Calculated properties

Formula	Functional	Remark	Result
individual W adatom on Cu(100) in the presence of 0.25 ML of coadsorbed C	r2SCAN+rVV10	the adatom is metastable, as it's lower once it enters or rearranges the surface; functionals disagree on its spin; the added element's arrangement is assumed	adatom–C bond length (shortest) at the most stable site 1.95 angstrom; adatom height at the lowest-energy site, relative to the outermost atom of the clean surface 1.57 angstrom; absolute value of the Hirshfeld-projected spin moment on the adatom, most stable site 1.23 Bohr magnetons
Bi adatom on bare TaC(100)	r2SCAN+rVV10	-	adatom–C bond length (shortest) at the most stable site 2.28 angstrom; adatom height at the lowest-energy site, relative to the outermost atom of the clean surface 2.15 angstrom; QTAIM (Bader) charge at the minimum-energy site -0.11 e; absolute value of the Hirshfeld-projected spin moment on the adatom, most stable site 0.00 Bohr magnetons
a single Re adatom on graphene	r2SCAN+rVV10	functionals disagree on its spin	adatom–C bond length (shortest) at the most stable site 3.40 angstrom; adatom height at the lowest-energy site, relative to the outermost atom of the clean surface 3.24 angstrom; QTAIM (Bader) charge at the minimum-energy site 0.03 e; absolute value of the Hirshfeld-projected spin moment on the adatom, most stable site 4.94 Bohr magnetons
individual Cu adatom on Pt(111) in the presence of 0.25 ML of coadsorbed C	r2SCAN+rVV10	the program warned about an electronic state; the added element's arrangement is assumed	adatom–C bond length (shortest) at the most stable site 1.91 angstrom; adatom height at the lowest-energy site, relative to the outermost atom of the clean surface 0.94 angstrom; QTAIM (Bader) charge at the minimum-energy site 0.54 e; absolute value of the Hirshfeld-projected spin moment on the adatom, most stable site 0.00 Bohr magnetons